DFT results

Si2H6(a) + Cl(a) → SiH3SiH2(a) + HCl(a) step on the Si termination of TiSi(210) (axis lengths b < c < a) by rev-vdW-DF2 (remark: this method missed its lab check; an adsorbate has partly split; the barrier may be too low, as DFT didn't follow the whole path; the barrier may be far too high, as the path may not begin at the reactant's lowest pose) => activation barrier from the separately adsorbed reactants 2.11 eV
the reaction Ru(OH)* + H* → Ru* + H2O* on Ru(0001) by r2SCAN+rVV10//rev-vdW-DF2 (remark: the same calculation in rev-vdW-DF2 missed its lab check; the saddle is only one stage's, and another may be higher; DFT didn't follow the whole path) => activation barrier from the separately adsorbed reactants 1.59 eV
reaction Ir(MeCp)(chd)* + O* → Ir(MeCp)* + cyclo[CH(O)CHCH2CH2CHCH]* on Ir(111) precovered with 7.4 O per nm², 1.61 nm² cell, chd: 1,3-cyclohexadiene by rev-vdW-DF2 (remark: this method missed its lab check on clean surfaces' barriers; an adsorbed state may be short-lived; the path may rise further; only an estimate, as no saddle converged) => activation barrier from the separately adsorbed reactants 1.37 eV
the reaction CH3NCH2* + O* → CH3NCH* + OH* on W(110) by RPBE//rev-vdW-DF2 => activation barrier from the separately adsorbed reactants 1.61 eV
reaction Ni(tmeda)Cl* + Al(CH3)3Cl* → Ni(tmeda)(CH3)Cl* + Al(CH3)2Cl* on Al/Ni-terminated NiAl(110), tmeda: tetramethylethylenediamine by optB88-vdW//rev-vdW-DF2 (remark: the same calculation in rev-vdW-DF2 missed its lab check; the barrier may be far too high, as the path may not begin at the reactant's lowest pose; only an estimate, as no saddle converged; further bonds break past the saddle) => activation barrier from the separately adsorbed reactants 2.66 eV
NH3* + Cl* → NH2* + HCl* step on the (111) surface of Cu by RPBE//rev-vdW-DF2 (remark: the top lies below the separated reactants or products) => activation barrier from the separately adsorbed reactants 1.45 eV
elementary step TiCl4* + AlCl2* → AlCl3* + TiCl3* on the Al-terminated (110) surface of γ-TiAl by optB88-vdW//rev-vdW-DF2 (remark: the same calculation in rev-vdW-DF2 missed its lab check) => activation barrier from the separately adsorbed reactants 0.37 eV
surface step N2H4* + Br* → NH2NH* + HBr* on an Mo(110) slab carrying 5.3 preadsorbed Br atoms per nm², periodic surface cell of 1.12 square nanometres by RPBE//rev-vdW-DF2 (remark: the layer rearranges into a higher form than its reference, and a lower one may exist; a lower minimum lies just before the saddle) => activation barrier from the separately adsorbed reactants 1.77 eV
the reaction Ni(CH2CHCH2)2* + H* → Ni(CH2CHCH2)* + CH3CHCH2* on Ni(111) by r2SCAN+rVV10//rev-vdW-DF2 (remark: the same calculation in rev-vdW-DF2 missed its lab check; the saddle is only one stage's, and another may be higher; DFT didn't follow the whole path) => activation barrier from the separately adsorbed reactants 1.10 eV
surface step CH3OH* + Cl* → CH3O* + HCl* on an Rh(111) slab carrying 6.0 preadsorbed Cl atoms per nm², periodic surface cell of 1.01 square nanometres by RPBE//rev-vdW-DF2 => activation barrier from the separately adsorbed reactants 1.48 eV, reverse activation barrier from the separately adsorbed products 0.32 eV
reaction SiCH3* + H* → CH4* + Si* on Si-terminated hexagonal MoSi2(10-11) by r2SCAN+rVV10//rev-vdW-DF2 (remark: the same calculation in rev-vdW-DF2 missed its lab check) => activation barrier from the separately adsorbed reactants 2.31 eV
CH2CC* + O* → CHCC* + OH* step on the (0001) surface of Co by rev-vdW-DF2 (remark: this method missed its lab check) => activation barrier from the separately adsorbed reactants 1.28 eV
the reaction H2* + Br* → HBr* + H* on N/Ti-terminated TiN(100) by optB88-vdW//rev-vdW-DF2 (remark: the same calculation in rev-vdW-DF2 missed its lab check; freeing the products takes more than this barrier; a reactant or product has no intact minimum) => activation barrier from the separately adsorbed reactants 1.90 eV
the reaction SiF* + H* → HF* + Si* on Ni-terminated δ-Ni2Si(100) (axes b < a < c) by optB88-vdW//rev-vdW-DF2 (remark: the same calculation in rev-vdW-DF2 missed its lab check) => activation barrier from the separately adsorbed reactants 1.83 eV
reaction of adsorbed H2 with adsorbed Cl to give adsorbed HCl and adsorbed H on the (110) surface of IrAl terminated by both Al and Ir by r2SCAN+rVV10//rev-vdW-DF2 (remark: the same calculation in rev-vdW-DF2 missed its lab check; only an estimate, as no saddle converged) => activation barrier from the separately adsorbed reactants 1.35 eV
the reaction Al(C2H5)2* + TiBr4* → Al(C2H5)2Br* + TiBr3* on Al-terminated Al3Ti(110) by r2SCAN+rVV10//rev-vdW-DF2 (remark: the same calculation in rev-vdW-DF2 missed its lab check; may include the slab's own magnetism; the program warned about an electronic state; a reactant or product has no intact minimum) => activation barrier from the separately adsorbed reactants 0.36 eV